Calculated properties

Crystal & Space group & System & Functional & Remark & Result & observed \\
\hline
Mn4Sb2AsP & P-3m1 & - & DFT-PBEsol & - & elastic tensor component C13 97.28 GPa; elastic tensor component C33 101.9 GPa; elastic tensor component C44 78.95 GPa; maximum local spin moment 2.752 μB; isotropic Poisson ratio (VRH) 0.356; longitudinal wave velocity of the polycrystalline aggregate 4.344 km/s & - \\
Fe5ZrMn4 & P4/mmm & at 6 GPa & DFT-PBEsol & - & elastic tensor component C13 217.1 GPa; elastic tensor component C33 337.7 GPa; elastic tensor component C44 110.3 GPa; maximum local spin moment 1.798 μB; isotropic Poisson ratio (VRH) 0.352; longitudinal wave velocity of the polycrystalline aggregate 6.471 km/s & - \\
Ni9Co2Mn & P4/mmm & - & DFT-PBEsol & - & elastic tensor component C13 176.2 GPa; elastic tensor component C33 312.5 GPa; elastic tensor component C44 148.8 GPa; maximum local spin moment 3.185 μB; isotropic Poisson ratio (VRH) 0.288; longitudinal wave velocity of the polycrystalline aggregate 6.315 km/s & - \\
AlIrCoTi & P4_222 & on the lattice of TiCoNiAl & DFT (r2SCAN) & - & elastic tensor component C13 235.0 GPa; elastic tensor component C33 393.7 GPa; elastic tensor component C44 162.9 GPa; maximum local spin moment 1.189 μB; isotropic Poisson ratio (VRH) 0.311; longitudinal wave velocity of the polycrystalline aggregate 6.466 km/s & - \\
NiCo2Fe9 & P4/mmm & - & DFT (LDA) & - & elastic tensor component C13 196.7 GPa; elastic tensor component C33 291.8 GPa; elastic tensor component C44 146.4 GPa; maximum local spin moment 2.445 μB; magnetocrystalline anisotropy energy E_MCA (positive favors an easy axis) -0.006 meV atom⁻¹; MAE per unit volume (positive for easy-axis anisotropy) -0.089 MJ/m³ & - \\
Bi2Sb4O8BrCl & I4/mmm & on the lattice of In2Sb4O8BrCl & DFT-PBEsol & - & elastic tensor component C13 65.84 GPa; elastic tensor component C33 141.0 GPa; elastic tensor component C44 47.92 GPa; isotropic Poisson ratio (VRH) 0.302; longitudinal wave velocity of the polycrystalline aggregate 4.842 km/s; transverse sound velocity vt of the polycrystalline aggregate 2.580 km/s & - \\
CoGa2S4 & P-3m1 & - & rVV10 & - & elastic tensor component C13 18.30 GPa; elastic tensor component C33 62.29 GPa; elastic tensor component C44 11.18 GPa; maximum local spin moment 0.924 μB; isotropic Poisson ratio (VRH) 0.296 & - \\
AlB2-type TaB2 & P6/mmm & - & DFT-PBEsol & - & elastic tensor component C13 210.6 GPa; elastic tensor component C33 487.8 GPa; elastic tensor component C44 230.2 GPa; isotropic Poisson ratio (VRH) 0.226; longitudinal wave velocity of the polycrystalline aggregate 6.993 km/s; transverse sound velocity vt of the polycrystalline aggregate 4.160 km/s & - \\
VSi2 & I4/mmm & - & hybrid DFT (HSE06) & - & elastic tensor component C13 96.67 GPa; elastic tensor component C33 450.5 GPa; elastic tensor component C44 221.9 GPa; isotropic Poisson ratio (VRH) 0.207 & VSi2 (P6222): Poisson's ratio = 0.167 \\
ZnCo2Gd3 & P4/mmm & - & DFT (r2SCAN) & - & elastic tensor component C13 46.49 GPa; elastic tensor component C33 112.5 GPa; elastic tensor component C44 37.29 GPa; maximum local spin moment 6.964 μB; isotropic Poisson ratio (VRH) 0.262; longitudinal wave velocity of the polycrystalline aggregate 3.656 km/s & - \\
Ba2OPo & P4/nmm & - & DFT (r2SCAN) & - & elastic tensor component C13 13.01 GPa; elastic tensor component C33 68.40 GPa; elastic tensor component C44 10.66 GPa; isotropic Poisson ratio (VRH) 0.298; longitudinal wave velocity of the polycrystalline aggregate 3.084 km/s; transverse sound velocity vt of the polycrystalline aggregate 1.654 km/s & - \\
CdLiBN2 & I-4m2 & - & DFT (LDA) & - & elastic tensor component C13 81.74 GPa; elastic tensor component C33 165.2 GPa; elastic tensor component C44 7.50 GPa; isotropic Poisson ratio (VRH) 0.411; longitudinal wave velocity of the polycrystalline aggregate 5.603 km/s; transverse sound velocity vt of the polycrystalline aggregate 2.178 km/s & - \\
Cu3V & P6_3/mmc & on the lattice of VPd3 & DFT-PBEsol & - & elastic tensor component C13 22.79 GPa; elastic tensor component C33 123.6 GPa; elastic tensor component C44 29.87 GPa; maximum local spin moment 1.926 μB; isotropic Poisson ratio (VRH) 0.274; longitudinal wave velocity of the polycrystalline aggregate 3.883 km/s & - \\
Sr2PI & R-3m & - & DFT-PBEsol & - & elastic tensor component C13 19.10 GPa; elastic tensor component C33 47.60 GPa; elastic tensor component C44 19.30 GPa; isotropic Poisson ratio (VRH) 0.245; longitudinal wave velocity of the polycrystalline aggregate 3.731 km/s; transverse sound velocity vt of the polycrystalline aggregate 2.169 km/s & - \\
BiBr3 & R-3 & - & r2SCAN+D3(BJ) & - & elastic tensor component C13 4.77 GPa; elastic tensor component C33 16.76 GPa; elastic tensor component C44 4.83 GPa; isotropic Poisson ratio (VRH) 0.278 & - \\
FeCo2B2 & P4/mbm & - & DFT-PBEsol & - & elastic tensor component C13 260.6 GPa; elastic tensor component C33 365.7 GPa; elastic tensor component C44 173.1 GPa; maximum local spin moment 1.587 μB; magnetocrystalline anisotropy energy E_MCA (positive favors an easy axis) -0.023 meV atom⁻¹; MAE per unit volume (positive for easy-axis anisotropy) -0.451 MJ/m³ & - \\
Sr2SeI2 & R-3m & - & BEEF-vdW & - & elastic tensor component C13 6.73 GPa; elastic tensor component C33 17.68 GPa; elastic tensor component C44 4.18 GPa; isotropic Poisson ratio (VRH) 0.272 & - \\
AlTaNi2 & P4/mmm & - & DFT (r2SCAN) & - & elastic tensor component C13 160.2 GPa; elastic tensor component C33 288.0 GPa; elastic tensor component C44 134.6 GPa; isotropic Poisson ratio (VRH) 0.315; longitudinal wave velocity of the polycrystalline aggregate 5.468 km/s; transverse sound velocity vt of the polycrystalline aggregate 2.842 km/s & - \\
Zn2SbV3O8 & R-3m & - & DFT-PBEsol & not the ground state & elastic tensor component C13 128.7 GPa; elastic tensor component C33 312.7 GPa; elastic tensor component C44 57.36 GPa; maximum local spin moment 1.577 μB; isotropic Poisson ratio (VRH) 0.333; longitudinal wave velocity of the polycrystalline aggregate 6.383 km/s & - \\
Ni2Au3Ca & P6/mmm & - & DFT-PBEsol & - & elastic tensor component C13 97.21 GPa; elastic tensor component C33 225.4 GPa; elastic tensor component C44 59.10 GPa; maximum local spin moment 0.143 μB; isotropic Poisson ratio (VRH) 0.322; longitudinal wave velocity of the polycrystalline aggregate 4.133 km/s & - \\
In2Co2Ir2ZrHf & P-4m2 & - & DFT (LDA) & - & elastic tensor component C13 190.0 GPa; elastic tensor component C33 236.7 GPa; elastic tensor component C44 99.39 GPa; maximum local spin moment 0.782 μB; magnetocrystalline anisotropy energy E_MCA (positive favors an easy axis) -0.019 meV atom⁻¹; MAE per unit volume (positive for easy-axis anisotropy) -0.198 MJ/m³ & - \\
AlRh2Ta & P4/mmm & - & hybrid DFT (HSE06) & - & elastic tensor component C13 169.6 GPa; elastic tensor component C33 393.0 GPa; elastic tensor component C44 132.3 GPa; isotropic Poisson ratio (VRH) 0.290; longitudinal wave velocity of the polycrystalline aggregate 5.780 km/s; transverse sound velocity vt of the polycrystalline aggregate 3.144 km/s & - \\
NiPt4Fe5 & P4/mmm & - & DFT-PBEsol & - & elastic tensor component C13 163.3 GPa; elastic tensor component C33 331.0 GPa; elastic tensor component C44 128.2 GPa; maximum local spin moment 2.878 μB; isotropic Poisson ratio (VRH) 0.293; longitudinal wave velocity of the polycrystalline aggregate 5.112 km/s & - \\
VAlMg2O6 & R3 & - & DFT-PBEsol & - & elastic tensor component C13 85.81 GPa; elastic tensor component C33 284.2 GPa; elastic tensor component C44 76.08 GPa; isotropic Poisson ratio (VRH) 0.279; longitudinal wave velocity of the polycrystalline aggregate 8.710 km/s; transverse sound velocity vt of the polycrystalline aggregate 4.822 km/s & - \\